r2SCAN run on hexagonal SiC in P6_3mc, hexagonal, H_i at the 90° Si-core Shockley partial in the basal plane, 4H polytype, Burgers vector 1/3⟨1-100⟩, line along ⟨11-20⟩, glide plane (0001), core structure: glide set, with the double-period reconstruction, one defect per 12.3 Å of line finished: nearest-neighbour distance of H in the bulk, charge state +1 = 1.11 Å, net charge on the hydrogen atom from Löwdin population analysis, for the bulk defect with total charge +1 = 0.27 e
r2SCAN run on Si in Fd-3m, interstitial H at the 90° Shockley partial, Burgers vector 1/6⟨112⟩, line along ⟨110⟩, glide plane (111), core structure: glide set, with the double-period reconstruction, one defect per 15.4 Å of line finished: nearest-neighbour distance of H in the bulk, charge state +1 = 1.59 Å, net charge on the hydrogen atom from Löwdin population analysis, for the bulk defect with total charge +1 = -0.11 e
r2SCAN run on hexagonal GaN in P6_3mc, hexagonal, hydrogen on the nitrogen sublattice at a threading edge dislocation with b = 1/3⟨11-20⟩, Burgers vector 1/3⟨11-20⟩, line along [0001], glide plane (1-100), core structure: 5/7 ring, one defect per 10.4 Å of line finished: nearest-neighbour distance of H in the bulk, charge state +2 = 2.09 Å, net charge on the hydrogen atom from Löwdin population analysis, for the bulk defect with total charge +2 = -0.15 e
PBEsol run on Rh in Fm-3m, interstitial H at the 1/2⟨110⟩ edge dislocation, Burgers vector 1/2⟨110⟩, line along ⟨112⟩, glide plane (111), one defect per 9.3 Å of line finished: dNN(H) at the dislocation core = 1.87 Å, net charge of H at the dislocation core from Löwdin population analysis = -0.12 e, distance of the lowest-energy site from the dislocation core centre = 4.9 Å, excess Voronoi volume of the lowest-energy site, evaluated in the undecorated dislocation core = 5.6 %
PBEsol run on hexagonal Ti in P6_3/mmc, hexagonal, interstitial H atom at a prismatic edge dislocation with b = 1/3⟨11-20⟩, slip vector 1/3⟨11-20⟩, slip plane (1-100), dislocation line parallel to [0001], linear defect density 1 per 9.2 Å finished: bulk value of the shortest H bond length = 2.07 Å, Löwdin atomic charge on H (bulk) = -0.23 e
RPBE run on hexagonal Co in P6_3/mmc, hexagonal, H interstitial at the 1/3⟨11-20⟩(0001) edge dislocation, 1/3⟨11-20⟩(0001) slip system, line direction ξ = ⟨1-100⟩, 1 defect per 8.7 Å of line length finished: bulk value of the shortest H bond length = 1.81 Å, Löwdin atomic charge on H (bulk) = -0.26 e, Hirshfeld-projected atomic moment of hydrogen at a bulk site, away from the dislocation = 0.01 μ_B
r2SCAN run on cubic Ge in Fd-3m, cubic, H on an interstitial site at the Shockley partial with a 90° angle between Burgers vector and dislocation line, Burgers vector 1/6⟨112⟩, line along ⟨110⟩, glide plane (111), core structure: glide set, with the double-period reconstruction, one defect per 16.1 Å of line finished: nearest-neighbour distance of H in the bulk, charge state +1 = 1.66 Å, net charge on the hydrogen atom from Löwdin population analysis, for the bulk defect with total charge +1 = -0.07 e